compound	system	functional	remark	normal component of the electric field within the film (negative if directed against the polarisation) [MV/cm]
shorted metal-ferroelectric-metal structure of Pca2_1 Hf0.5Zr0.5O2(001) with Mo(110) as top and bottom electrodes	8 cation monolayers, ordered alloy, bcc Mo epitaxially strained to the film, abrupt interfaces, single domain, cubic fluorite reference for P, modified top interface (outermost cations all Al, 1/2 O vacancies per outermost cation), P directed from the film into the top electrode	RPBE on r2SCAN+rVV10 geometries	not checked against measurements	-2.5